First-principles data

When the point defect Zr_Ti in AgMnTiS4 (Imma) (1 out of 4) is calculated with PBEsol+DMFT, the largest screened d-shell local moment in the paramagnetic phase is 3.440 μB and the largest unscreened (instantaneous) d-shell local moment is 3.640 μB.
When D03 Fe3Co is calculated with PBEsol+DMFT, the largest screened d-shell local moment in the paramagnetic phase is 2.011 μB and the largest unscreened (instantaneous) d-shell local moment is 2.447 μB.
When the point defect Ir_Co (next to 4 Co and 8 Pt) in FeCo3Pt4 (I4/mmm) (1 out of 12) is calculated with PBEsol+DMFT, the largest screened d-shell local moment in the paramagnetic phase is 2.706 μB and the largest unscreened (instantaneous) d-shell local moment is 2.893 μB.
We ran PBEsol+DMFT on the point defect Au_Pt in Fe3Pt (Pm-3n) (1 out of 8) and found that its largest screened d-shell local moment in the paramagnetic phase is 2.288 μB and its largest unscreened (instantaneous) d-shell local moment is 2.626 μB.
We ran PBEsol+DMFT on a (110) slab of Ti2WAl (P4/mmm) (4.6 Å slab) and found that its largest screened d-shell local moment in the paramagnetic phase is 0.131 μB, its largest unscreened (instantaneous) d-shell local moment is 1.620 μB and its ratio of the quasiparticle effective mass to the band mass is 1.098.
When the point defect B_N in V4In2CN (P-3m1) (1 out of 4) is calculated with PBEsol+DMFT, the largest screened d-shell local moment in the paramagnetic phase is 0.342 μB and the largest unscreened (instantaneous) d-shell local moment is 1.893 μB.
We ran PBEsol+DMFT on the point defect C_B in Fe5B2Si (I4/mcm) (1 out of 8) and found that its largest screened d-shell local moment in the paramagnetic phase is 1.217 μB and its largest unscreened (instantaneous) d-shell local moment is 2.060 μB.
When TiAu2 (I4/mmm) is calculated with PBEsol+DMFT, the largest screened d-shell local moment in the paramagnetic phase is 0.419 μB and the largest unscreened (instantaneous) d-shell local moment is 1.688 μB.
We ran PBEsol+DMFT on a (10-10) slab of FeCo5 (P-62m) (7.4 Å slab) and found that its largest screened d-shell local moment in the paramagnetic phase is 1.719 μB, its largest unscreened (instantaneous) d-shell local moment is 2.352 μB and its ratio of the quasiparticle effective mass to the band mass is 3.565.
We ran PBEsol+DMFT on a neutral Bi vacancy in NaMnBi (P4/nmm) (24-atom cell) and found that its largest screened d-shell local moment in the paramagnetic phase is 4.687 μB and its largest unscreened (instantaneous) d-shell local moment is 4.723 μB.
When the point defect Ir_Al in Ti2AlC MAX phase (12.5% Ir doping) is calculated with PBEsol+DMFT, the largest screened d-shell local moment in the paramagnetic phase is 0.091 μB and the largest unscreened (instantaneous) d-shell local moment is 1.557 μB.
We ran PBEsol+DMFT on the point defect Nb_Ge in LiNbO3-type ZnGeO3 (R3c) (1 out of 8) and found that its largest screened d-shell local moment in the paramagnetic phase is 0.871 μB and its largest unscreened (instantaneous) d-shell local moment is 1.483 μB.
When a (110) slab of Mn2Fe3Co2 (C2/m) (3.8 Å slab) is calculated with PBEsol+DMFT, the largest screened d-shell local moment in the paramagnetic phase is 3.724 μB and the largest unscreened (instantaneous) d-shell local moment is 3.839 μB.
We ran PBEsol+DMFT on Cu2MoO5 (C2/m) and found that its largest screened d-shell local moment in the paramagnetic phase is 0.907 μB and its largest unscreened (instantaneous) d-shell local moment is 0.970 μB.
We ran PBEsol+DMFT on the point defect Si_Pt in PtMn (P4/mmm) (1 out of 16) and found that its largest screened d-shell local moment in the paramagnetic phase is 3.707 μB and its largest unscreened (instantaneous) d-shell local moment is 3.846 μB.
When a (100) slab of ScCoH3 (Cmcm) (6.9 Å slab) is calculated with PBEsol+DMFT, the largest screened d-shell local moment in the paramagnetic phase is 0.378 μB and the largest unscreened (instantaneous) d-shell local moment is 1.422 μB.